{"compound": "tetragonal Ti4ZnGe7", "space_group": "I-4m2", "method": "DFT (r2SCAN)", "mean Bader charge (Ti) [e]": 1.29, "mean Bader charge (Zn) [e]": -0.05, "mean Bader charge (Ge) [e]": -0.73}
{"compound": "tetragonal Rb2MoOF5", "space_group": "I4mm", "method": "r²SCAN+U", "electrons per atom (filled shells, F 2p)": 5.6, "band centre from the valence band top (filled shells, F 2p) [eV]": -3.82}
{"compound": "La2RhAuZn", "space_group": "P21/m", "method": "DFT (r2SCAN)", "mean Bader charge (La) [e]": 1.38, "mean Bader charge (Rh) [e]": -1.31, "mean Bader charge (Au) [e]": -1.42, "mean Bader charge (Zn) [e]": -0.03}
{"compound": "monoclinic Mn3As2", "space_group": "C2/m", "method": "hybrid DFT (HSE06)", "calculated band gap [eV]": 0.00}
{"compound": "ThCr2Si2-type SrCo2P2", "method": "DFT (r2SCAN)", "net moment [μB/atom]": 0.22}
{"compound": "Cs5Ga3Se7", "space_group": "C2/m", "method": "hybrid DFT (HSE06)", "calculated band gap [eV]": 3.25}
{"compound": "monoclinic C9H8N2", "space_group": "Pc", "method": "r²SCAN+rVV10", "mean Bader charge (C) [e]": 0.18, "mean Bader charge (H) [e]": 0.13, "mean Bader charge (N) [e]": -1.33}
{"compound": "orthorhombic Y5Mg2Ni2", "space_group": "Cmce", "method": "DFT (r2SCAN)", "width of hyperbolic range [eV]": 0.00, "mean interband ε2 from 800 to 2500 nm": 41}
{"compound": "Zr3Bi", "space_group": "P21/m", "method": "DFT (r2SCAN)", "states at Fermi level with spin-orbit coupling [per eV per atom]": 0.83}
{"compound": "orthorhombic Cr2TeSe2", "space_group": "Immm", "method": "DFT (r2SCAN)", "states at the Fermi level per eV per atom of its element (Cr 3d)": 0.36, "states at the Fermi level per eV per atom of its element (Te 5s)": 0.008, "states at the Fermi level per eV per atom of its element (Te 5p)": 0.43, "states at the Fermi level per eV per atom of its element (Se 4p)": 0.12}
{"compound": "rhombohedral Fe3CuSb12", "space_group": "R-3", "method": "DFT (r2SCAN)", "largest spin moment within a sphere [μB]": 1.62}
{"compound": "orthorhombic Y2PtAu", "space_group": "Pmc21", "method": "DFT (r2SCAN)", "reflectance (450 nm) [%]": 41, "reflectance (550 nm) [%]": 44, "reflectance (633 nm) [%]": 53, "reflectance (650 nm) [%]": 54}